Calculated properties

Calculations on a two-dimensional crystal of SbGaSe2Te [Cm] (2-layer) with PBE+D3(BJ) (remark: doubtful) yield a DOS within ~0.2 eV of EF of 0.160 states/eV per atom.
With GGA-PBEsol, we obtain for a film with its surfaces parallel to the (001) planes of MgCuAl2 (~7 Å thick, outermost Al replaced by Tl) (remark: doubtful) a DOS within ~0.2 eV of EF of 0.428 states/eV per atom.
With GGA-PBE, we obtain for the (100) surface of Au3In [Pmmn] (9.4 Å film) a DOS within ~0.2 eV of EF of 0.408 states/eV per atom.
With DFT-LDA, we obtain for the α-Pt2Si(100) surface (7.9 Å thick film) a DOS within ~0.2 eV of EF of 0.560 states/eV per atom.
Calculations on the Ti3AlN4(11-20) surface [P3m1] (4.8 Å thick film) with GGA-PBEsol yield a DOS within ~0.2 eV of EF of 0.365 states/eV per atom.
With DFT-LDA, we obtain for the NbWO4(100) surface [Cmmm] (3.5 Å thick film) a DOS within ~0.2 eV of EF of 0.567 states/eV per atom.
Calculations on Heusler FeCo2In with GGA-PBE (remark: doubtful) yield a DOS within ~0.2 eV of EF of 0.315 states/eV per atom and a spin polarisation of the electronic states near the Fermi level of 30.00 %.
With SCAN, we obtain for the Hf2Si(101) surface [I4/mcm] (10.0 Å thick film) a DOS within ~0.2 eV of EF of 0.555 states/eV per atom.
With GGA-PBEsol, we obtain for Pr2O2Se [P-3m1] a DOS within ~0.2 eV of EF of 2.608 states/eV per atom, a spin polarisation of the electronic states near the Fermi level of 100 % and a maximum spin magnetic moment on a single atom of 1.825 μB.
With r²SCAN, we obtain for the Th2CoN3(100) surface [Immm] (3.5 Å thick film) a DOS within ~0.2 eV of EF of 0.432 states/eV per atom, a spin polarisation of the electronic states near the Fermi level of 31.47 % and a maximum spin magnetic moment on a single atom of 1.102 μB.
With PBE+D3(BJ), we obtain for GeBi2I2 [R-3m] (remark: doubtful) a DOS within ~0.2 eV of EF of 0.035 states/eV per atom.
With DFT-LDA, we obtain for a film with its surfaces parallel to the (110) planes of CoSi2 (film thickness ~8 Å) a DOS within ~0.2 eV of EF of 0.654 states/eV per atom.
With GGA-PBE, we obtain for the rock-salt InN(001) surface (11.6 Å thick film) (remark: doubtful) a DOS within ~0.2 eV of EF of 0.059 states/eV per atom.
Calculations on the PtNi2(001) surface [P2/m] (18.8 Å thick film) with vdW-DF-cx yield a DOS within ~0.2 eV of EF of 1.642 states/eV per atom, a spin polarisation of the electronic states near the Fermi level of -64.02 % and a maximum spin magnetic moment on a single atom of 0.799 μB.
Calculations on the alpha-WSi2(001) surface (7.8 Å thick film) with DFT-LDA yield a DOS within ~0.2 eV of EF of 0.608 states/eV per atom.
Calculations on Li2PdAl [F-43m] with r²SCAN yield a DOS within ~0.2 eV of EF of 0.354 states/eV per atom and an average band velocity magnitude at EF of 8.872 10⁵ m/s.
Calculations on fcc In with GGA-PBE yield a DOS within ~0.2 eV of EF of 0.427 states/eV per atom and an average band velocity magnitude at EF of 15.27 10⁵ m/s.
With GGA-PBEsol, we obtain for NiAl [R-3m] a DOS within ~0.2 eV of EF of 0.388 states/eV per atom and an average band velocity magnitude at EF of 6.391 10⁵ m/s.
With GGA-PBEsol, we obtain for the PtNiSi2(110) surface [P4mm] (4.6 Å thick film) (remark: doubtful: the cells may differ in a second way, such as a distortion that only some of them made, so their differences needn't come from the stated change) a DOS within ~0.2 eV of EF of 0.245 states/eV per atom.
With r²SCAN, we obtain for TiNbAlC [P-3m1] a DOS within ~0.2 eV of EF of 0.284 states/eV per atom.
With DFT-LDA, we obtain for the Pt2Mo-type VNi2(001) surface [Immm] (11.4 Å thick film) a DOS within ~0.2 eV of EF of 1.142 states/eV per atom.
Calculations on the alpha-Ta2C(11-20) surface (4.6 Å thick film) with GGA-PBE yield a DOS within ~0.2 eV of EF of 0.754 states/eV per atom.
Calculations on the rock-salt ZrN(001) surface [Fm-3m] (11.5 Å thick film) with GGA-PBEsol yield a DOS within ~0.2 eV of EF of 0.333 states/eV per atom.
With GGA-PBE, we obtain for the (0001) surface of C40 VSi2 [P6422] (10.6 Å film) a DOS within ~0.2 eV of EF of 0.611 states/eV per atom, a spin polarisation of the electronic states near the Fermi level of -7.15 % and a maximum spin magnetic moment on a single atom of 1.050 μB.